{"compound": "CoS2O6F2", "space_group": "P-3, #147", "system": "sheet, 2L", "method": "HISS", "total magnetic moment per atom [Bohr magnetons per atom]": 0.27}
{"compound": "CrAg2O2 (10-10) surface", "space_group": "P-3m1, #164", "system": "t_film = 7.6 Å", "method": "DFT (r2SCAN)", "total magnetic moment per atom [Bohr magnetons per atom]": 0.55}
{"compound": "AlPtFeHf (110) surface", "space_group": "F-43m, #216", "system": "t_film = 8.7 Å", "method": "DFT-PBEsol", "total magnetic moment per atom [Bohr magnetons per atom]": 0.23}
{"compound": "AgFeY3", "system": "(010) film, thickness: approx. 8 Å, indexing: ordered cell, substitution: Cu for outermost Ag", "method": "hybrid DFT (HSE06)", "total magnetic moment per atom [Bohr magnetons per atom]": 0.12}
{"compound": "Pb2RuSrO6 (001) surface", "space_group": "P2_1/c, #14", "system": "t_film = 12.4 Å", "method": "DFT-PBEsol", "total magnetic moment per atom [Bohr magnetons per atom]": 0.11}
{"compound": "GaNi3Mn", "system": "(110) film, thickness: approx. 8 Å, indexing: ordered cell, substitution: Pt for outermost Ni", "method": "DFT-PBEsol", "remark": "doubtful: the cells may differ in a second way, such as a distortion that only some of them made, so their differences needn't come from the stated change", "total magnetic moment per atom [Bohr magnetons per atom]": 0.87}
{"compound": "Pd4FeZr", "space_group": "F-43m, #216", "method": "DFT-PBEsol", "total magnetic moment per atom [Bohr magnetons per atom]": 0.53}
{"compound": "Zn2CoSc3 (110) surface", "space_group": "P4/mmm, #123", "system": "t_film = 6.8 Å", "method": "BEEF-vdW", "total magnetic moment per atom [Bohr magnetons per atom]": 0.00}
{"compound": "PdCo4Fe5", "space_group": "P4/m, #83", "method": "DFT-PBEsol", "total magnetic moment per atom [Bohr magnetons per atom]": 2.13}
{"compound": "HfZr2Cr2N5", "space_group": "C2/m", "system": "(010) surface, 8.9 Å film", "method": "DFT (r2SCAN)", "total magnetic moment per atom [Bohr magnetons per atom]": 0.62}
{"compound": "Cu4Ag2Ni (11-20) surface", "space_group": "R3m, #160", "system": "t_film = 5.3 Å", "method": "HSEsol", "total magnetic moment per atom [Bohr magnetons per atom]": 0.14}
{"compound": "Ag3MnS4 (100) surface", "space_group": "I-42m, #121", "system": "t_film = 11.2 Å", "method": "hybrid DFT (HSE06)", "total magnetic moment per atom [Bohr magnetons per atom]": 0.25}
{"compound": "NiPdCo2 (11-20) surface", "space_group": "P-6m2, #187", "system": "t_film = 7.7 Å", "method": "vdW-DF2", "total magnetic moment per atom [Bohr magnetons per atom]": 1.15}
{"compound": "TiVAl2", "space_group": "P4/mmm", "system": "(110) surface, 3.8 Å film", "method": "DFT (LDA)", "total magnetic moment per atom [Bohr magnetons per atom]": 0.14}
{"compound": "IrCs2OCl5 (001) surface", "space_group": "Cmcm, #63", "system": "t_film = 12.9 Å", "method": "DFT (r2SCAN)", "total magnetic moment per atom [Bohr magnetons per atom]": 0.22}
{"compound": "fergusonite NbGdO4", "method": "DFT (LDA)", "total magnetic moment per atom [Bohr magnetons per atom]": 1.17}
{"compound": "FeTeO3F", "space_group": "P21/c", "system": "(001) surface, 18.5 Å film", "method": "r²SCAN+rVV10", "remark": "not the ground state", "total magnetic moment per atom [Bohr magnetons per atom]": 0.83}
{"compound": "MnS5F", "space_group": "P1, #1", "system": "sheet, layer number N = 1", "method": "hybrid DFT (HSE06)", "total magnetic moment per atom [Bohr magnetons per atom]": 0.49}
{"compound": "Pt5Fe4Nb", "space_group": "P4/mmm, #123", "method": "DFT-PBEsol", "total magnetic moment per atom [Bohr magnetons per atom]": 1.28}
{"compound": "CoRuNb (10-10) surface", "space_group": "P6_3/mmc, #194", "system": "t_film = 14.5 Å", "method": "DFT (r2SCAN)", "remark": "doubtful", "total magnetic moment per atom [Bohr magnetons per atom]": 0.04}
{"compound": "Fe6SiGe2", "space_group": "P-62m", "method": "TASK", "total magnetic moment per atom [Bohr magnetons per atom]": 1.51}
{"compound": "PtPu2", "space_group": "Pnma, #62", "method": "PBEsol+SOC", "total magnetic moment per atom [Bohr magnetons per atom]": 3.50}
{"compound": "Au4Ti3 (100) surface", "space_group": "I4/mmm, #139", "system": "t_film = 5.0 Å", "method": "DFT (r2SCAN)", "remark": "doubtful", "total magnetic moment per atom [Bohr magnetons per atom]": 0.51}
{"compound": "IrFe5", "space_group": "Cmmm, #65", "method": "OFR2", "total magnetic moment per atom [Bohr magnetons per atom]": 2.23}
{"compound": "Co7Nb2 (001) surface", "space_group": "C2/m, #12", "system": "t_film = 5.8 Å", "method": "DFT (r2SCAN)", "total magnetic moment per atom [Bohr magnetons per atom]": 1.09}
{"compound": "Co2Fe3Mn2", "system": "(110) film, thickness: approx. 11 Å, indexing: ordered cell, substitution: Pt for outermost Co", "method": "hybrid DFT (HSE06)", "total magnetic moment per atom [Bohr magnetons per atom]": 2.67}
{"compound": "Ni2Pt2CoMn (001) surface", "space_group": "P2/m, #10", "system": "t_film = 6.3 Å", "method": "DFT (r2SCAN)", "total magnetic moment per atom [Bohr magnetons per atom]": 1.37}
{"compound": "Ni7Co2Fe3 (001) surface", "space_group": "C2, #5", "system": "t_film = 6.0 Å", "method": "BEEF-vdW", "total magnetic moment per atom [Bohr magnetons per atom]": 1.37}
{"compound": "UPO4Cl", "space_group": "Cmcm", "method": "DFT-PBEsol", "total magnetic moment per atom [Bohr magnetons per atom]": 0.29}
{"compound": "Zr2Mn2CGe2", "space_group": "I4/mmm, #139", "method": "hybrid DFT (HSE06)", "total magnetic moment per atom [Bohr magnetons per atom]": 1.07}
{"compound": "MnW2Ti", "system": "(110) film, approximately 9 Å thick", "method": "DFT (LDA)", "total magnetic moment per atom [Bohr magnetons per atom]": 0.18}
{"compound": "FeCuO3", "space_group": "R-3", "method": "hybrid DFT (HSE06)", "remark": "not the ground state", "total magnetic moment per atom [Bohr magnetons per atom]": 0.60}